{"formula": "CuGe", "sg": "P6₃/mmc, no. 194", "case": "neutral Cu-on-Ge antisite defect, supercell of 32 atoms, under germanium-rich conditions", "xc": "BEEF-vdW", "remark": "doubtful: it includes the strain energy of another functional's geometry", "formation energy [eV]": -0.03}